{"formula": "BeS3TeZn3", "sg": "R3m, No. 160", "xc": "HSE12", "min. optical phonon freq. at Γ (imag. as negative) [cm^-1]": 82.44}
{"formula": "AlGa2PSb2", "sg": "P3m1, No. 156", "xc": "PET-OMat-S (machine-learned potential)", "min. optical phonon freq. at Γ (imag. as negative) [cm^-1]": 41.59}
{"formula": "chalcopyrite magnesium germanium arsenide", "case": "at 4.5 GPa", "xc": "HSE06 hybrid DFT", "min. optical phonon freq. at Γ (imag. as negative) [cm^-1]": 64.63}
{"formula": "CaF2-type nickel disilicide", "case": "(001) biaxial strain, ε_∥ = +2%, ε_⊥ = 0", "xc": "GFN1-xTB (tight binding)", "min. optical phonon freq. at Γ (imag. as negative) [cm^-1]": 138.7}
{"formula": "BaPdSi2", "sg": "R-3m, No. 166", "xc": "DFT (PBEsol)", "min. optical phonon freq. at Γ (imag. as negative) [cm^-1]": 97.06, "ρ_ph(300 K) in the ab plane [micro-ohm cm]": 25.58, "phonon-induced electrical resistivity in the c direction at 300 K [micro-ohm cm]": 57.47, "dimensionless electron–phonon coupling λ_el-ph": 0.424, "mean free path l_e of conduction electrons at 300 K [nm]": 6.684}
{"formula": "Sr2BaAl", "sg": "P4mm", "xc": "HSE06 hybrid DFT", "min. optical phonon freq. at Γ (imag. as negative) [cm^-1]": 50.73}
{"formula": "scandium(III) sulfide (Sc2S3)", "sg": "R-3, No. 148", "case": "at 1 GPa", "xc": "DFT (PBEsol)", "min. optical phonon freq. at Γ (imag. as negative) [cm^-1]": 123.9, "average electronic part of the relative permittivity": 8.365, "polarization-averaged long-wavelength refractive index": 2.892, "linear birefringence (e-ray index minus o-ray index)": -0.128}
{"formula": "GeSc2Te4", "sg": "R-3m, No. 166", "case": "+0.5% (0001) biaxial strain", "xc": "rVV10", "min. optical phonon freq. at Γ (imag. as negative) [cm^-1]": 41.16}
{"formula": "Cd2HfO6Sn", "sg": "R3, No. 146", "case": "+3% (0001) biaxial strain", "xc": "r2SCAN meta-GGA", "min. optical phonon freq. at Γ (imag. as negative) [cm^-1]": 71.08, "average electronic part of the relative permittivity": 4.626, "polarization-averaged long-wavelength refractive index": 2.151, "linear birefringence (e-ray index minus o-ray index)": -0.096}
{"formula": "H4Rb4S3Te", "sg": "Cm, No. 8", "xc": "DFT (PBEsol)", "min. optical phonon freq. at Γ (imag. as negative) [cm^-1]": 29.59, "average electronic part of the relative permittivity": 4.250, "polarization-averaged long-wavelength refractive index": 2.062}
{"formula": "Mo2C", "sg": "P-3m1", "xc": "SevenNet-l3i5 (machine-learned potential)", "min. optical phonon freq. at Γ (imag. as negative) [cm^-1]": 141.4}
{"formula": "FrHNi", "sg": "Cmcm, No. 63", "case": "lattice parameters set to FrPdH values", "xc": "BEEF-vdW", "min. optical phonon freq. at Γ (imag. as negative) [cm^-1]": 19.92}
{"formula": "Mn2Sc3Zn", "sg": "P4/mmm, No. 123", "xc": "HSE06 hybrid DFT", "remark": "doubtful", "min. optical phonon freq. at Γ (imag. as negative) [cm^-1]": 107.7}
{"formula": "ordered In0.25Ga0.75P0.25As0.75", "sg": "P3m1, No. 156", "xc": "DFT (PBEsol)", "min. optical phonon freq. at Γ (imag. as negative) [cm^-1]": 40.22}
{"formula": "ordered Zr0.75Ti0.25O2", "sg": "P-43m, No. 215", "case": "(001) biaxial strain, ε_∥ = +1.6%, ε_⊥ = 0", "xc": "r2SCAN meta-GGA", "min. optical phonon freq. at Γ (imag. as negative) [cm^-1]": 114.0, "average electronic part of the relative permittivity": 5.331, "polarization-averaged long-wavelength refractive index": 2.309, "linear birefringence (e-ray index minus o-ray index)": 0.006}
{"formula": "BrCl2Tl", "sg": "Cm, No. 8", "case": "at 3 GPa", "xc": "rVV10", "min. optical phonon freq. at Γ (imag. as negative) [cm^-1]": 31.55}